Relaxed structures from a DFT study of interstitial Ga near the interface of amorphous Al2O3 on amorphous InGaZn4O7

They can include metastable forms and reference structures, such as a clean host or a free molecule. Learned potentials proposed many of the starting structures, and made any amorphous part.

A periodic cell (Al104Ga23In22O310Zn88, charge +2, net moment 1 μB), relaxed in HSE06:
547
Lattice="11 11 0 -11 11 0 0 0 25.5228" pbc="T T T"
Al 3.628 12.357 0.03
Zn 3.576 15.401 0.039
Zn 3.589 4.392 0.065
Al -7.361 12.339 0.056
Zn 0.57 1.347 0.203
O -2.428 7.748 0.159
Zn 0.574 12.369 0.209
O -5.458 14.908 0.177
O 5.53 14.899 0.153
O -2.436 18.76 0.17
Al -0.307 4.587 0.31
Al -0.306 15.603 0.333
Zn 2.218 6.991 0.395
Zn -5.9 8.625 0.36
Zn 5.095 8.647 0.378
Zn 2.234 17.991 0.367
Zn -0.481 18.919 0.414
Zn -0.482 7.891 0.468
Ga -4.346 11.488 0.497
Ga 6.656 11.505 0.488
O -3.985 9.718 0.552
O 6.998 9.732 0.57
In -3.416 5.81 0.662
In -3.421 16.822 0.675
O -7.788 8.847 0.758
O 3.206 8.851 0.784
O 2.998 5.614 1.424
O -4.973 7.188 1.4
O 6.014 7.204 1.413
Zn -2.373 13.289 1.415
Zn 8.63 13.299 1.416
O 3.005 16.624 1.417
O -7.026 12.865 1.704
O 3.965 12.871 1.686
O -0.559 1.556 1.831
O -0.558 12.56 1.831
O -3.222 3.989 2.056
O -0.13 4.48 2.096
O 0.878 7.589 2.083
In -3.246 8.448 2.103
In 7.75 8.453 2.111
O -4.123 12.354 2.098
O 6.883 12.367 2.094
O -3.216 14.972 2.064
O -0.123 15.492 2.115
O 0.878 18.615 2.078
In -5.264 14.196 2.277
In 5.727 14.196 2.261
Zn -6.527 6.526 2.373
Zn 4.471 6.524 2.378
O -2.309 6.595 2.548
O -2.348 17.584 2.545
Zn 1.366 5.683 2.58
Zn -8.623 8.915 2.61
Zn 2.369 8.903 2.636
Zn 1.372 16.711 2.567
Zn -0.269 10.899 2.805
Zn 10.732 10.902 2.82
O -1.457 9.359 2.94
O -9.309 10.693 3.036
O 1.69 10.693 3.021
Ga 3.063 11.964 3.041
O -1.461 20.362 2.952
Ga -7.937 11.965 3.06
Zn 0.342 2.806 3.156
Zn 0.344 13.805 3.154
O -6.119 15.878 3.312
O 4.888 15.878 3.3
Zn -0.509 7.69 3.529
Zn -0.493 18.705 3.532
In -2.052 4.831 3.64
O -7.194 7.918 3.61
O 3.799 7.905 3.625
O -4.037 9.571 3.63
O 6.958 9.57 3.642
In -2.056 15.828 3.638
O 2.188 2.458 3.795
O -6.585 11.016 3.845
O 4.421 11.009 3.814
Zn 6.333 11.631 3.834
O 2.19 13.457 3.786
Zn -4.678 11.64 3.851
Zn -5.716 8.957 4.441
Zn 5.276 8.952 4.443
O -5.444 13.539 4.369
O 5.546 13.531 4.361
O 1.966 16.473 4.438
O 1.955 5.46 4.453
In 3.444 3.867 4.636
Ga -2.353 9.999 4.59
Ga 8.645 9.994 4.601
In 3.446 14.872 4.621
O -0.777 3.416 4.683
O -0.785 14.4 4.687
Zn -5.235 5.727 4.832
O 0.942 8.375 4.83
O -0.723 11.153 4.785
O 10.275 11.154 4.799
Zn -5.241 16.727 4.844
O 0.935 19.383 4.855
O -1.032 6.312 5.041
O -1.03 17.31 5.012
Zn 2.62 7.298 5.086
Zn 2.621 18.321 5.073
Zn 1.012 10.32 5.231
O -3.413 5.023 5.279
Zn -9.992 10.323 5.256
O -3.415 16.021 5.283
O -3.325 11.414 5.351
O 7.666 11.403 5.362
O -4.645 7.374 5.566
O 6.354 7.377 5.573
Zn -6.724 11.497 5.725
Zn 4.297 11.534 5.68
In 0.392 15.843 5.728
In 0.384 4.842 5.761
O -2.067 8.626 5.788
O -2.068 19.62 5.794
Ga -2.873 6.864 5.927
Zn 9.419 12.527 5.949
Zn -1.581 12.553 5.917
Ga -2.871 17.856 5.91
O -6.356 15.641 6.09
O 4.646 15.644 6.074
O -5.933 9.744 6.208
O 5.019 9.742 6.207
O -8.575 11.257 6.214
O 2.442 11.27 6.163
In -4.55 14.225 6.188
In 6.458 14.228 6.172
In -0.238 7.942 6.567
In -0.242 18.935 6.586
O 1.806 3.61 6.699
O 1.811 14.606 6.67
O 3.251 18.728 6.849
O 3.252 7.697 6.863
Zn -4.364 10.795 6.904
Zn 6.613 10.783 6.902
Zn 1.525 1.685 7.047
O -5.612 12.458 7.037
O 5.398 12.456 7.019
Zn 1.532 12.687 6.994
O -2.808 13.454 7.148
O 8.198 13.469 7.135
Zn -5.658 8.122 7.226
Zn 5.362 8.127 7.243
Zn 2.879 9.61 7.336
O 0.793 9.497 7.394
Zn -8.187 9.602 7.429
O 0.56 17.163 7.423
O 0.757 20.492 7.447
O 0.536 6.188 7.46
O -0.291 1.481 7.609
O -0.282 12.488 7.573
O -2.268 17.879 7.731
O -2.29 6.901 7.758
Zn 4.675 5.122 7.976
Zn 4.677 16.111 7.962
O -4.756 15.035 8.2
O 6.244 15.032 8.184
Zn 2.327 17.8 8.239
Zn 2.309 6.827 8.274
O -4.219 9.63 8.433
O 6.766 9.598 8.42
Zn -1.303 2.875 8.542
Ga 1.969 3.865 8.549
O -5.406 6.748 8.542
Zn -1.292 13.858 8.54
Ga 1.963 14.845 8.523
O 5.602 6.746 8.552
Zn 0.06 10.826 8.556
Zn -6.763 12.206 8.585
Zn 4.239 12.189 8.554
Zn 0.048 21.829 8.639
Zn -3.71 5.619 8.837
Zn -4.005 13.358 8.799
Zn 6.988 13.359 8.791
Zn -3.69 16.613 8.831
O -7.162 10.318 8.938
O 3.874 10.293 8.884
O 2.577 13.139 8.891
O -8.434 13.153 8.923
Zn -0.794 5.759 8.999
Zn -0.755 16.715 8.961
O 3.111 5.16 9.142
In 8.346 8.489 9.13
O 3.113 16.124 9.117
In -2.676 8.5 9.179
O 0.388 4.049 9.425
O -2.23 4.468 9.357
O 0.397 15.007 9.432
O -2.212 15.451 9.353
O -1.438 10.117 9.67
O 9.512 10.109 9.683
O 2.207 7.786 9.9
O -5.304 12.399 9.947
O 5.679 12.375 9.921
O 2.35 18.733 9.869
Zn -5.333 10.218 10.04
Zn 5.727 10.222 10.063
O -2.413 13.021 10.086
O 8.558 13.024 10.061
O 1.235 10.987 10.169
O -9.829 10.96 10.254
O -0.557 18.12 10.276
O -0.69 7.146 10.395
Zn -5.504 7.273 10.399
Zn 5.559 7.254 10.416
O -3.451 18.081 10.418
O -3.502 7.103 10.459
In 2.887 9.61 10.613
In -8.165 9.61 10.699
Ga -2.43 11.335 10.764
Ga 8.571 11.354 10.804
In -8.859 12.684 10.989
In 2.172 12.712 10.967
Ga -2.582 3.64 11.107
Ga 0.983 7.276 11.133
Ga -2.576 14.669 11.11
Ga 1.082 18.249 11.074
Zn 3.465 5.116 11.238
O -6.255 8.843 11.245
O 4.756 8.825 11.22
Zn 3.441 16.093 11.204
Zn -0.079 10.138 11.3
O -3.786 10.28 11.259
O 6.594 14.838 11.333
Zn 0.423 4.375 11.382
O 7.181 10.373 11.36
Ga 5.4 13.423 11.389
Ga -5.6 13.47 11.401
O -4.389 14.882 11.375
Zn 0.383 15.366 11.405
Zn -0.217 20.952 11.392
O -7.295 14.192 11.535
O 3.705 14.166 11.52
Zn -2.019 17.954 11.743
O -1.385 4.864 11.841
Zn -2.146 6.892 11.832
O -7.537 11.313 11.837
O 3.439 11.273 11.809
O -6.095 6.123 11.934
O -1.415 15.92 11.863
O 4.943 6.142 11.968
O 1.684 5.784 12.065
O 0.963 8.807 12.13
O 0.66 13.573 12.12
O 1.684 16.745 12.054
O 1.19 19.8 12.054
O 0.727 2.641 12.173
O -1.3 11.267 12.224
O 9.788 11.404 12.16
Zn -4.619 5.208 12.748
O -1.6 19.646 12.668
Zn -4.526 16.291 12.787
O -2.556 2.589 12.898
O -2.543 13.584 12.885
Zn -6.299 7.829 12.973
Zn 4.733 7.862 12.982
Zn 7.756 9.608 13.037
Zn -3.389 9.696 13.004
Ga -0.819 1.936 13.127
O -5.371 12.609 13.127
O 5.593 12.581 13.127
Ga -0.851 12.878 13.097
O -2.038 8.34 13.401
Al -6.903 11.544 13.434
Al 4.069 11.514 13.409
O -3.053 6.032 13.576
O -3.008 17.233 13.63
Zn -0.131 8.58 13.749
Zn 0.015 19.583 13.707
Zn -1.327 5.179 13.77
Zn -1.334 16.284 13.812
O 2.99 7.547 13.87
O 2.988 18.531 13.885
Al 1.999 6.081 14.021
Zn 4.249 14.222 14.04
Al 1.995 17.066 14.032
O -4.726 8.353 14.087
O 6.345 8.357 14.101
Ga -3.897 13.399 14.116
Ga 7.09 13.357 14.112
Zn -6.709 14.282 14.061
Zn 1.553 2.683 14.16
O 3.105 12.647 14.231
Zn 1.49 13.696 14.162
O 2.698 15.427 14.238
O 2.699 4.444 14.256
O 0.21 6.636 14.266
O 4.206 9.987 14.348
O -7.809 12.69 14.302
O -4.827 15.049 14.343
O 6.134 14.996 14.313
O 0.226 17.672 14.257
O 0.204 1.216 14.419
O -0.484 3.662 14.435
O -6.813 10.006 14.365
O -0.427 14.752 14.402
O 0.111 12.222 14.451
O -3.862 10.68 14.628
O 7.214 10.681 14.626
Al -3.276 7.432 14.671
O 1.204 9.616 14.845
Al -8.162 8.916 14.949
Al 2.829 8.924 14.944
O 1.223 20.62 14.877
Al -3.443 18.328 14.974
Al -5.256 9.755 15.267
Al 5.785 9.787 15.25
Al -10.633 11.004 15.592
Al 0.317 10.964 15.571
O -3.18 12.885 15.766
O 7.807 12.924 15.793
O -1.35 10.304 15.918
O -1.988 18.847 15.856
O 4.34 5.688 16.03
O 1.858 6.039 16.039
O -4.151 6.438 16.031
O 9.71 10.445 15.998
Al -2.901 11.168 15.986
Al 8.123 11.21 16.016
Al 5.885 15.79 15.974
O 4.352 16.691 15.998
O 1.84 17.015 16.017
Al -0.263 3.714 16.145
Al 0.222 6.69 16.075
O -1.997 7.572 16.097
O 4.539 14.234 16.125
Al -0.239 14.794 16.12
Al 2.968 15.414 16.142
Al -5.108 15.78 16.056
Al 0.205 17.713 16.076
Al 2.965 4.435 16.164
O -6.429 14.259 16.175
O -4.206 17.386 16.23
O 1.485 3.274 16.294
O 1.485 14.245 16.27
O -0.885 5.375 16.592
O -7.817 8.401 16.592
O 3.171 8.42 16.596
O -5.7 11.174 16.587
O 5.32 11.183 16.552
O -0.898 16.436 16.599
O -4.633 8.94 16.718
O 6.316 8.909 16.698
O -3.548 4.283 16.91
Al -2.67 5.857 16.93
O 0.349 8.221 17.042
Al -1.281 8.915 17.002
O -3.601 15.168 16.968
Al -1.285 19.969 16.98
O 0.833 11.52 17.08
O -10.088 11.578 17.082
Al -6.166 12.802 17.119
Al 4.82 12.798 17.094
O 0.321 19.194 17.085
O -1.128 2.843 17.335
O -1.15 13.89 17.252
Al 3.47 6.508 17.391
Al 3.475 17.492 17.371
Al 1.584 12.978 17.528
Al -3.024 13.551 17.508
Al 7.969 13.659 17.506
Al -2.462 16.387 17.541
Al 1.633 2.026 17.562
O -3.264 11.034 17.735
O 7.715 10.992 17.742
Al -4.624 7.532 17.812
Al 6.396 7.468 17.784
Al 1.928 8.69 17.826
Al 1.92 19.648 17.829
O 3.261 12.524 17.924
O 3.076 15.727 17.926
O 3.035 4.741 17.967
Al -4.923 10.286 17.992
Al 6.062 10.255 17.972
O -7.706 12.564 17.979
O 6.158 13.421 18.144
O -4.82 13.344 18.195
O -5.985 6.58 18.404
O 4.98 6.595 18.44
O -3.219 6.578 18.489
O 2.363 7.206 18.64
O -3.247 17.606 18.569
O 2.412 18.194 18.626
O -1.524 9.458 18.66
O -1.538 20.43 18.675
O -8.773 10.04 18.823
O 2.23 10.052 18.859
O 1.085 13.936 18.923
O 1.122 2.973 18.976
Ga -0.346 5.936 19.052
O -5.006 8.843 19.089
O 5.982 8.838 19.079
O -2.216 12.925 19.093
O 8.688 12.927 19.117
Al -0.808 14.098 19.105
O -1.837 15.596 19.096
Al -0.792 2.907 19.188
Al 8.89 11.142 19.23
Al -2.076 11.173 19.233
O 5.096 11.172 19.322
Al -7.661 11.338 19.252
Al 3.336 11.372 19.264
O -1.587 4.569 19.364
O -5.905 11.146 19.352
Al 2.584 4.153 19.537
Al 2.493 15.177 19.466
Al -5.203 14.099 19.715
Al 5.712 14.085 19.691
O -4.555 4.687 19.993
Al -5.833 5.932 20.041
O -4.549 15.709 20.048
O 1.059 5.317 20.134
Al -2.906 5.574 20.072
Al 5.188 5.939 20.061
Al -0.965 8.611 20.063
O -6.995 14.116 20.131
O 3.925 14.095 20.086
O 1.136 16.288 20.071
Al -2.817 16.648 20.15
Al -0.998 19.525 20.069
O 0.752 8.443 20.185
O 10.654 11.263 20.192
O 0.735 19.433 20.165
O -1.525 6.977 20.333
O -0.34 11.23 20.275
Al 2.027 17.957 20.331
Al 2.163 7.06 20.389
Al -9.839 10.175 20.371
Al 1.197 10.182 20.44
O -1.668 18.015 20.461
O 3.535 5.591 20.605
Al -5.947 8.636 20.575
Al 5.089 8.656 20.581
O -3.237 10.817 20.554
O 7.745 10.803 20.57
O 3.571 16.569 20.625
O -8.566 11.429 20.775
O 2.449 11.44 20.806
Al -4.882 11.343 20.885
Al 6.108 11.366 20.872
O -0.465 14.026 20.941
O -0.411 2.871 21.001
O -7.668 8.325 20.974
O 3.357 8.354 21.001
O -5.023 13.079 21.146
O 5.894 13.089 21.131
O -5.12 7.136 21.151
O 5.853 7.149 21.187
Al 0.577 15.354 21.426
Al 0.539 4.239 21.484
O -1.556 9.141 21.609
Al -0.185 1.269 21.746
O -5.678 9.968 21.665
O 5.304 10.003 21.662
Al -0.253 12.43 21.678
O -1.486 20.198 21.65
Al 4.24 13.638 21.838
O -2.626 5.611 21.93
Al -6.641 13.624 21.854
O 2.189 3.792 22.006
O 2.201 14.755 22.04
O -2.62 16.558 22.02
O 1.871 6.664 22.14
Al -1.95 7.326 22.14
O 1.852 17.639 22.131
Al -2.591 10.492 22.226
Al 8.383 10.475 22.239
Al -1.965 18.306 22.187
O -10.161 10.242 22.326
O 0.922 10.101 22.374
Al 3.288 5.334 22.519
O -1.762 12.124 22.524
Al 3.291 16.325 22.498
Al -8.619 11.34 22.569
Al 2.345 11.339 22.607
O 9.262 12.08 22.551
Al -7.992 8.045 22.742
O -6.987 12.136 22.73
Al 3.016 8.077 22.79
O 3.962 12.155 22.772
O -6.268 15.091 22.814
O 4.72 15.08 22.802
O -0.261 4.842 22.931
O 1.065 12.635 22.936
O 1.145 1.646 22.975
O -3.35 7.921 22.995
O 7.634 7.942 22.998
O -4.152 11.32 22.985
O 6.836 11.35 22.984
O -0.207 15.822 22.957
O -6.758 6.809 23.141
Al -4.998 7.195 23.062
Al 5.991 7.21 23.085
O 4.23 6.811 23.161
O -0.54 7.505 23.219
Al -2.097 4.648 23.311
O 7.566 14.392 23.348
Al -2.04 15.599 23.342
O -0.546 18.511 23.255
Al -0.357 9.307 23.422
O -7.769 9.857 23.445
Al -5.918 10.551 23.383
Al 5.074 10.581 23.386
O -3.436 14.386 23.402
Al -0.406 20.333 23.364
O 3.257 9.851 23.484
Al -3.095 12.666 23.546
Al 7.925 12.672 23.535
Al 0.828 6.362 23.639
Al 0.831 17.366 23.645
Al 1.705 3.254 23.793
Al 1.652 14.283 23.774
O -2.017 9.931 23.875
O 8.945 9.939 23.905
Al -4.942 15.228 24.014
Al 6.045 15.203 23.987
O 2.278 5.074 24.07
O -5.241 8.851 24.071
O 5.751 8.866 24.082
O 2.287 16.098 24.075
O -4.406 5.852 24.165
O 1.952 7.868 24.227
O -4.442 16.884 24.211
O 1.958 18.875 24.201
Al -3.286 8.873 24.542
Al 7.691 8.879 24.559
O -7.911 13.736 24.753
O 3.024 13.748 24.757
Al -8.875 9.58 24.993
Al 2.129 9.576 25.022
O 0.436 3.174 25.096
O -1.922 4.746 25.096
O 0.31 9.518 25.111
O -5.946 11.395 25.074
O 5.053 11.417 25.076
O 0.403 14.183 25.098
O -1.917 15.754 25.121
O 0.308 20.546 25.053
O -2.979 12.466 25.264
O 8.013 12.501 25.259
O 0.343 6.156 25.393
O 0.352 17.167 25.408
O -8.811 11.326 25.504
O 2.177 11.335 25.471
